HSE06 predicts that tetragonal Ta2CuAl [I4/mmm, no. 139] (remark: doubtful: it includes the strain energy of another functional's geometry) has a formation energy per atom of -0.11 eV atom⁻¹. PET-OMat-S (machine-learned potential) gives CsBiIn2Br6 [R3] a lowest optical-branch frequency at the BZ center (negative for an imaginary mode) of 24.36 cm^-1. r²SCAN gives tetragonal Ag2CuGeS4 [I-4, no. 82] (constrained to the Ag2CuSiS4 lattice) a mean nearest-neighbour distance of 2.295 Å and an avg. NN distance at the Ge site (4 neighbors) of 2.225 Å. rVV10 predicts that Y2AgO2 [Fmmm] has a theoretical bandgap energy of 0.00 eV. PBEsol predicts that hexagonal IrB3 [P-6m2, no. 187] has a resistivity ρ at 300 K of 15.3 μΩ-cm. MACE-MPA-0+D3(BJ) (machine-learned potential) gives monoclinic Rb4H4TeS3 [Cm, no. 8] a formation energy per atom of -0.69 eV atom⁻¹. LDA predicts that KNa2PO3S [Cm] (-1.5% biaxial strain in the (001) plane) has a theoretical direct band gap of 4.133 eV. PBEsol gives ZrIn2Al [I4/mmm] (remark: without LO-TO splitting) a maximum zone-center phonon frequency (no LO-TO splitting) of 275 cm^-1. HISS+SOC predicts that N2S3O [Cc] has a theoretical bandgap energy of 3.32 eV. HSE06 predicts that hexagonal SrAg3Ga2 [P6/mmm, no. 191] has a volume of 21.4 Å³/atom. HSE06 gives LaAgSe2 [P2/m] a theoretical direct band gap of 2.704 eV. r²SCAN gives WCoGe [P63mc] (on the lattice of NbCoGe) a D(E) averaged from about 0.2 eV below to about 0.2 eV above E_F of 0.682 states/eV per atom, a direction-averaged ω_p of 2.882 eV, a Drude plasma frequency for light polarized in the basal plane of 1.829 eV, an unscreened plasma frequency along c of 4.270 eV, a direction-averaged ρλ of 16.15 10⁻¹⁶ Ω m² and an in-plane ρλ product of 29.54 10⁻¹⁶ Ω m². PBEsol gives InGaPAs [P3m1] (+0.8% biaxial strain in the (10-10) plane) an E(ε) − E(0) of 1.088 meV/atom and an average in-plane normal stress (+ tensile, − compressive) of 0.949 GPa. r²SCAN gives hexagonal NbNi2 [P6/mmm, no. 191] (remark: without LO-TO splitting) a maximum zone-center phonon frequency (no LO-TO splitting) of 272 cm^-1. HSE06 gives tetragonal Ta3In [P4/mmm, no. 123] (-2.4% equibiaxial strain in (100)) a lowest optical-branch frequency at the BZ center (negative for an imaginary mode) of 108.2 cm^-1. SCAN+rVV10 gives orthorhombic MgZn3S2Te2 [Amm2, no. 38] a volume of 24.3 Å³/atom.